First-principles data

Crystal, Space group, Method, Remark, Energy difference ΔE with respect to the P4/mmm phase [meV/atom]
Nb3In, Cmmm, WC, doubtful: it includes the strain energy of another functional's geometry, 67.45